First-principles data

Formula & System & Theory & Result \\
\hline
P21/c-phase Hf₀.₅Zr₀.₅O₂ with 3.12% of cation sites Al, 3.12% of cation sites Gd and 1.56% of O sites vacant to compensate charge & fully relaxed Hf₁₅Zr₁₅AlGdO₆₃ supercell, one special quasi-random structure & r2SCAN+rVV10 & effective coordination number of Gd 6.7; mean Gd bond length 2.284 angstrom; effective coordination number of O 3.4; mean O bond length 2.126 angstrom \\
non-polar orthorhombic (Pbcn) HfO2 with Gd on 12.5% of the cation sites and F on 6.25% of the anion sites & stress-free, one quasi-random Hf28Gd4O60F4 cell & r2SCAN+rVV10 & effective coordination number of Gd 6.7; mean Gd bond length 2.303 angstrom; effective coordination number of Hf 5.8; mean Hf bond length 2.085 angstrom; effective coordination number of O 2.9; mean O bond length 2.095 angstrom \\